Q: What does r2SCAN+rVV10 give for a shorted BaTiO3 FeCAP (P4mm phase, (001) orientation) with SrO-terminated SrRuO3(001) on both sides (17-cation-layer film, TiO2 termination, biaxial epitaxial strain of -1%, SrRuO3 (cubic perovskite) strained to the film lattice, abrupt monodomain model) (remark: not checked against measurements; a band edge is near the Fermi level in r2SCAN+rVV10, so carriers may spill into the film)?
A: The Pz(E = 0) of the mid-film structure is 28.5 μC/cm².

Q: What does r2SCAN+rVV10 give for a shorted KNbO3 FeCAP (P4mm phase, (001) orientation) with NbO2-terminated SrNbO3(001) on both sides (17 cation planes thick, ending in KO, cubic perovskite SrNbO3 strained to fit the film, abrupt single-domain model, polarity named as it started) (remark: not checked against measurements; the film lost most of its polarization as it relaxed; carriers spilled into the film in r2SCAN+rVV10, so barriers and fields reflect a pinned band edge, not the interface)?
A: The Pz(E = 0) of the mid-film structure is 8.4 μC/cm².

Q: What does r2SCAN+rVV10 give for a shorted FeCAP made of (001)-oriented Pca21 Hf0.5Zr0.5O2 and Rh(111) electrodes (8 cation layers, ordered cation arrangement, fcc rhodium pseudomorphic to the film, single ferroelectric domain, abrupt junctions, P relative to centrosymmetric cubic fluorite) (remark: not checked against measurements; the electrode is strained by up to 5.4%)?
A: The zero-field surface-normal polarization of the local structure at mid-thickness (cubic fluorite taken as P = 0) is 59.3 μC/cm², the mid-film electric displacement is 60.0 μC/cm² and the εzz at the film center (relative to bulk at the same in-plane lattice) is -0.3 %.

Q: What does r2SCAN+rVV10 give for a wurtzite Al0.67Sc0.33N(0001) thin-film capacitor with its top and bottom Pt(111) electrodes shorted together (8 cation planes thick, ordered alloy with zigzag chains of the rarer cation, fcc Pt strained to fit the film, abrupt single-domain model, with Al in place of all the outermost cations at its top interface, polarized toward the top interface) (remark: not checked against measurements)?
A: The P⊥ (E = 0, mid-film structure, vs. layered hexagonal) is 105.9 μC/cm², the mid-film electric displacement is 106.4 μC/cm², the εzz at the film center (relative to bulk at the same in-plane lattice) is 0.0 % and the mean out-of-plane polar cation–anion off-centring in the bulk material is 0.50 Å.

Task: estimate the r2SCAN+rVV10 result for a shorted FeCAP made of (001)-oriented Pca21 Hf0.5Zr0.5O2 and W(110) electrodes (8 cation planes thick, ordered alloy, bcc W strained to fit the film, abrupt single-domain model, polarization counted from cubic fluorite, with Ta in place of all the outermost cations and 1/2 O added for each outermost cation at its top interface, polarized away from the top interface) (remark: not checked against measurements).
Answer: zero-field surface-normal polarization of the local structure at mid-thickness (cubic fluorite taken as P = 0) 54.6 μC/cm², mid-film electric displacement 54.6 μC/cm², εzz at the film center (relative to bulk at the same in-plane lattice) -0.1 % and mean out-of-plane polar cation–anion off-centring in the bulk material 0.29 Å

Task: estimate the r2SCAN+rVV10 result for a shorted capacitor of polar (Pca21) Hf0.5Zr0.5O2 (001) between Ti-ended TiN(111) electrodes (8 cation planes thick, ordered alloy, rock-salt TiN strained to fit the film, abrupt single-domain model, polarization counted from cubic fluorite, with 1/2 F added for each outermost cation at its top interface, polarized toward the top interface) (remark: not checked against measurements).
Answer: zero-field surface-normal polarization of the local structure at mid-thickness (cubic fluorite taken as P = 0) 52.9 μC/cm², εzz at the film center (relative to bulk at the same in-plane lattice) 0.0 % and mean out-of-plane polar cation–anion off-centring in the bulk material 0.29 Å

Q: What does r2SCAN+rVV10 give for a shorted FeCAP made of (001)-oriented Pca21 Hf0.5Zr0.5O2 and Mo(110) electrodes (8-cation-layer ordered-alloy film, bcc-Mo electrodes strained to the film lattice, monodomain, sharp interfaces, P relative to cubic fluorite, topmost cation layer fully substituted with La, 1/2 O vacancies at the top interface per cation in that layer, P pointing away from the top electrode) (remark: not checked against measurements)?
A: The zero-field surface-normal polarization of the local structure at mid-thickness (cubic fluorite taken as P = 0) is 48.1 μC/cm², the mid-film electric displacement is 46.1 μC/cm², the εzz at the film center (relative to bulk at the same in-plane lattice) is 0.2 % and the mean out-of-plane polar cation–anion off-centring in the bulk material is 0.29 Å.

Task: estimate the r2SCAN+rVV10 result for a slab of hexagonal wurtzite GaN(0001) in contact on both sides with the N-terminated surface of short-circuited MoN(0001) electrodes (ferroelectric: 8 cation layers, single domain, electrodes: NiAs-type MoN strained to the ferroelectric, interfaces: abrupt) (remark: not checked against measurements; an electrode reconstructed; carriers spilled into the film in r2SCAN+rVV10, so barriers and fields reflect a pinned band edge, not the interface).
Answer: P⊥ (E = 0, mid-film structure, vs. layered hexagonal) 139.2 μC/cm² and mid-film electric displacement 146.1 μC/cm²

Task: estimate the r2SCAN+rVV10 result for a shorted capacitor of tetragonal (P4mm) BaTiO3 (001) between Ni-ended NiAl(001) electrodes (16 cation planes thick, ending in TiO2 below and BaO above, CsCl-type NiAl strained to fit the film, abrupt single-domain model, polarized toward the top interface, reached by spontaneous reversal from the opposite polarity) (remark: not checked against measurements; a band edge is near the Fermi level in r2SCAN+rVV10, so carriers may spill into the film).
Answer: Pz(E = 0) of the mid-film structure 33.7 μC/cm² and mid-film electric displacement 33.6 μC/cm²

Task: estimate the r2SCAN+rVV10 result for a shorted FeCAP made of (111)-oriented Pca21 Hf0.5Zr0.5O2 and Ru(0001) electrodes (6 cation planes thick, ordered alloy, hcp Ru strained to fit the film, abrupt single-domain model, polarization counted from cubic fluorite, with 1/4 O removed for each outermost cation at its top interface, polarized toward the top interface) (remark: not checked against measurements).
Answer: zero-field surface-normal polarization of the local structure at mid-thickness (cubic fluorite taken as P = 0) 33.2 μC/cm², mid-film electric displacement 33.4 μC/cm², εzz at the film center (relative to bulk at the same in-plane lattice) 0.0 % and mean out-of-plane polar cation–anion off-centring in the bulk material 0.17 Å

Q: What does r2SCAN+rVV10 give for a short-circuited Ir(001)/BaTiO3(001)/Ir(001) capacitor with a tetragonal P4mm film (17 cation planes thick, ending in TiO2, fcc Ir strained to fit the film, abrupt single-domain model) (remark: not checked against measurements; carriers spilled into the film in r2SCAN+rVV10, so barriers and fields reflect a pinned band edge, not the interface)?
A: The Pz(E = 0) of the mid-film structure is 22.9 μC/cm² and the mid-film electric displacement is 21.8 μC/cm².

Task: estimate the r2SCAN+rVV10 result for a shorted capacitor of tetragonal (P4mm) PbTiO3 (001) between Rh(001) electrodes (17 cation planes thick, ending in PbO, fcc Rh strained to fit the film, abrupt single-domain model) (remark: not checked against measurements).
Answer: Pz(E = 0) of the mid-film structure 91.0 μC/cm², mid-film electric displacement 90.5 μC/cm², εzz at the film center (relative to bulk at the same in-plane lattice) 0.1 % and mean out-of-plane polar cation–anion off-centring in the bulk material 0.41 Å

Task: estimate the r2SCAN+rVV10 result for a shorted capacitor of polar (Pca21) ZrO2 (001) between Mo(110) electrodes (8 cation planes thick, bcc Mo strained to fit the film, abrupt single-domain model, polarization counted from cubic fluorite) (remark: not checked against measurements).
Answer: zero-field surface-normal polarization of the local structure at mid-thickness (cubic fluorite taken as P = 0) 53.4 μC/cm², mid-film electric displacement 52.9 μC/cm², εzz at the film center (relative to bulk at the same in-plane lattice) -0.1 % and mean out-of-plane polar cation–anion off-centring in the bulk material 0.29 Å

Q: What does r2SCAN+rVV10 give for a short-circuited Pt(001)/PbTiO3(001)/Pt(001) capacitor with a tetragonal P4mm film (17 cation planes thick, ending in TiO2, fcc Pt strained to fit the film, abrupt single-domain model) (remark: not checked against measurements)?
A: The Pz(E = 0) of the mid-film structure is 85.7 μC/cm², the mid-film electric displacement is 84.9 μC/cm², the εzz at the film center (relative to bulk at the same in-plane lattice) is -0.9 % and the mean out-of-plane polar cation–anion off-centring in the bulk material is 0.41 Å.

Q: What does r2SCAN+rVV10 give for a polar Pca2_1 HfO2(001) slab between two CoAl(110) electrodes held at the same potential (8-cation-layer monodomain film, abrupt interfaces, CsCl-type CoAl electrodes strained to match, cubic fluorite as the polarization reference) (remark: not checked against measurements; the electrode is strained by up to 7.3%)?
A: The zero-field surface-normal polarization of the local structure at mid-thickness (cubic fluorite taken as P = 0) is 64.6 μC/cm², the mid-film electric displacement is 67.0 μC/cm² and the εzz at the film center (relative to bulk at the same in-plane lattice) is -0.4 %.